Calculated properties

Compound & System & Functional & Remark & Shortest O–H bond length [Å] & Length of the longest oxygen–hydrogen bond [Å] & d(O–Al) [Å] & H···O distance of the donated hydrogen bond [Å] & H···Cl distance of the donated hydrogen bond [Å] \\
\hline
AlN(0001) with three OH and one H$_{2}$O per four outermost Al atoms, one on each & surface O atom (bonded to 2 H and Al; donating an H bond to Cl, donating an H bond to O; level with the adsorbate-free surface's top heavy atom) beside intact adsorbed BCl3, coverage 1.00 per nm² & r2SCAN+rVV10 & the slab has an unscreened polarization field; the surface is metastable, as it has a lower form; a bond of the surface opens & 0.99 & 1.03 & 1.81 & 1.53 & 2.00 \\